DFT results

When C on O's site next to La on Hf's site in HfO2 (Pca21) (charge 0, spin 1/2, on the O site with 4 Hf at a mean 2.18 Å, about C1 symmetry, nucleus: Hf with 7 O at 1.99 to 2.61 Å and 1 C at 2.14 Å, 2.14 Å from the atom with the most spin) is calculated with HSE06 (remark: the electron may be partly the host's own; the isotropic part lacks core polarization), the principal ¹⁷⁷Hf hyperfine value (smallest in size) is -15.4 MHz, the principal ¹⁷⁷Hf hyperfine value (middle in size) is -17.8 MHz and the principal ¹⁷⁷Hf hyperfine value (largest in size) is -19.0 MHz.